DD-r2SCAN run on β-Ga₂O₃, Ga-site Ca next to a vacant Ga site, on the Ga site with 4 O neighbours at a mean 1.84 Å and the Ga site with 6 O neighbours at a mean 2.00 Å, net spin 2 μB at charge +2 and 1 μB at charge +1, in a metastable form at charge +2 and +1 (remark: one charge is never the lowest (negative U); the same atoms are lower as another defect; may be a broken-symmetry spin state; such values missed their lab check) finished: effective phonon frequency ħΩ for charge state +2 in the +2/+1 configuration coordinate diagram = 35 meV, lattice relaxation energy in charge state +1, starting from the relaxed structure of charge state +2 = 1.43 eV, Huang–Rhys S of the final charge state +1 after a vertical transition at the geometry of charge state +2 = 33, effective phonon frequency ħΩ for charge state +1 in the +2/+1 configuration coordinate diagram = 38 meV, PL FWHM (0 K, electron capture, initial charge +2) = 0.63 eV
r2SCAN meta-GGA run on Hf1 O4 Zr1 in Pc, Hf-site Mg next to interstitial H, net spin 0 μB at charge +1 and 1 μB at charge 0 (remark: one charge is never the lowest (negative U); one vibration describes it poorly; such values missed their lab check) finished: effective phonon frequency ħΩ for charge state +1 in the +1/0 configuration coordinate diagram = 68 meV, effective phonon frequency ħΩ for charge state 0 in the +1/0 configuration coordinate diagram = 31 meV
r2SCAN meta-GGA run on zinc-blende GaAs in F-43m, S on As's site next to a vacancy of As, net spin 0 μB at charge 0 and 1 μB at charge -1 (remark: the same atoms are lower as another defect; it has rearranged away from the named sites; one vibration describes it poorly; such values missed their lab check) finished: effective phonon frequency ħΩ for charge state 0 in the 0/-1 configuration coordinate diagram = 10 meV, Huang–Rhys S of the final charge state -1 after a vertical transition at the geometry of charge state 0 = 82, effective phonon frequency ħΩ for charge state -1 in the 0/-1 configuration coordinate diagram = 9 meV
r2SCAN meta-GGA run on diamond cubic Si, substitutional C next to interstitial Co, net spin 2 μB at charge +1 and 1 μB at charge 0 (remark: the pair isn't bound at some charges; one charge would lose its carrier to a band; such values missed their lab check) finished: effective phonon frequency ħΩ for charge state +1 in the +1/0 configuration coordinate diagram = 20 meV, lattice relaxation energy in charge state 0, starting from the relaxed structure of charge state +1 = 0.26 eV, Huang–Rhys S of the final charge state 0 after a vertical transition at the geometry of charge state +1 = 10, effective phonon frequency ħΩ for charge state 0 in the +1/0 configuration coordinate diagram = 25 meV, PL FWHM (0 K, electron capture, initial charge +1) = 0.19 eV
DD-r2SCAN run on monoclinic HfO2 in P21/c, Sc on Hf's site next to a vacancy of O, on the O site with 3 Hf neighbours at a mean 2.08 Å, net spin 1 μB at charge +2 and 0 μB at charge +1 (remark: such values missed their lab check) finished: effective phonon frequency ħΩ for charge state +2 in the +2/+1 configuration coordinate diagram = 29 meV, lattice relaxation energy in charge state +1, starting from the relaxed structure of charge state +2 = 1.54 eV, Huang–Rhys S of the final charge state +1 after a vertical transition at the geometry of charge state +2 = 42, effective phonon frequency ħΩ for charge state +1 in the +2/+1 configuration coordinate diagram = 32 meV, PL FWHM (0 K, electron capture, initial charge +2) = 0.59 eV
HSE06 hybrid DFT run on monoclinic ZrO₂ in P2₁/c, Zr-site Cd, net spin 1 μB at charge +1 and 0 μB at charge 0 (remark: the same atoms are lower as another defect; such values missed their lab check) finished: effective phonon frequency ħΩ for charge state +1 in the +1/0 configuration coordinate diagram = 33 meV, lattice relaxation energy in charge state 0, starting from the relaxed structure of charge state +1 = 1.31 eV, Huang–Rhys S of the final charge state 0 after a vertical transition at the geometry of charge state +1 = 31, effective phonon frequency ħΩ for charge state 0 in the +1/0 configuration coordinate diagram = 38 meV, PL FWHM (0 K, electron capture, initial charge +1) = 0.57 eV
r2SCAN meta-GGA run on cubic InP in F-43m, In-site Na, net spin 1 μB at charge -1 and 0 μB at charge -2 (remark: such values missed their lab check) finished: effective phonon frequency ħΩ for charge state -1 in the -1/-2 configuration coordinate diagram = 9 meV, lattice relaxation energy in charge state -2, starting from the relaxed structure of charge state -1 = 0.18 eV, Huang–Rhys S of the final charge state -2 after a vertical transition at the geometry of charge state -1 = 13, effective phonon frequency ħΩ for charge state -2 in the -1/-2 configuration coordinate diagram = 12 meV, PL FWHM (0 K, electron capture, initial charge -1) = 0.14 eV
HSE06 hybrid DFT run on hexagonal GaN, Ga-site Cd next to Ga-site Cd, net spin 2 μB at charge 0 and 1 μB at charge -1 (remark: such values missed their lab check) finished: effective phonon frequency ħΩ for charge state 0 in the 0/-1 configuration coordinate diagram = 28 meV, lattice relaxation energy in charge state -1, starting from the relaxed structure of charge state 0 = 0.33 eV, Huang–Rhys S of the final charge state -1 after a vertical transition at the geometry of charge state 0 = 6.7, effective phonon frequency ħΩ for charge state -1 in the 0/-1 configuration coordinate diagram = 36 meV, PL FWHM (0 K, electron capture, initial charge 0) = 0.34 eV
r2SCAN meta-GGA run on antiferrodistortive SrTiO₃, vacant Ti site, net spin 1 μB at charge -3 and 0 μB at charge -4 (remark: one charge is never the lowest (negative U); one charge would lose its carrier to a band; depends on the cell's size; may include a distortion of the host itself; such values missed their lab check) finished: effective phonon frequency ħΩ for charge state -3 in the -3/-4 configuration coordinate diagram = 29 meV, lattice relaxation energy in charge state -4, starting from the relaxed structure of charge state -3 = 1.47 eV, Huang–Rhys S of the final charge state -4 after a vertical transition at the geometry of charge state -3 = 38, effective phonon frequency ħΩ for charge state -4 in the -3/-4 configuration coordinate diagram = 33 meV, PL FWHM (0 K, electron capture, initial charge -3) = 0.63 eV
r2SCAN meta-GGA run on anatase TiO2 in I41/amd, Cr on Ti's site, net spin 2 μB at charge +2 and 1 μB at charge +1 (remark: the same atoms are lower as another defect; the spin is unsure; such values missed their lab check) finished: effective phonon frequency ħΩ for charge state +2 in the +2/+1 configuration coordinate diagram = 35 meV, lattice relaxation energy in charge state +1, starting from the relaxed structure of charge state +2 = 1.05 eV, Huang–Rhys S of the final charge state +1 after a vertical transition at the geometry of charge state +2 = 20, effective phonon frequency ħΩ for charge state +1 in the +2/+1 configuration coordinate diagram = 45 meV, PL FWHM (0 K, electron capture, initial charge +2) = 0.58 eV
HSE06 hybrid DFT run on Ga1 In1 O4 Zn1 in P2/m, O self-interstitial next to the O self-interstitial, with its cations ordered, net spin 1 μB at charge +1 and 0 μB at charge 0 (remark: one charge is never the lowest (negative U); the pair isn't bound at some charges; one vibration describes it poorly; such values missed their lab check) finished: effective phonon frequency ħΩ for charge state +1 in the +1/0 configuration coordinate diagram = 21 meV, Huang–Rhys S of the final charge state 0 after a vertical transition at the geometry of charge state +1 = 48, effective phonon frequency ħΩ for charge state 0 in the +1/0 configuration coordinate diagram = 34 meV, PL FWHM (0 K, electron capture, initial charge +1) = 0.41 eV
HSE06 hybrid DFT run on zinc-blende ZnSe in F-43m, P on Se's site, net spin 1 μB at charge 0 and 0 μB at charge -1 (remark: such values missed their lab check) finished: effective phonon frequency ħΩ for charge state 0 in the 0/-1 configuration coordinate diagram = 14 meV, lattice relaxation energy in charge state -1, starting from the relaxed structure of charge state 0 = 0.37 eV, Huang–Rhys S of the final charge state -1 after a vertical transition at the geometry of charge state 0 = 16, effective phonon frequency ħΩ for charge state -1 in the 0/-1 configuration coordinate diagram = 22 meV, PL FWHM (0 K, electron capture, initial charge 0) = 0.23 eV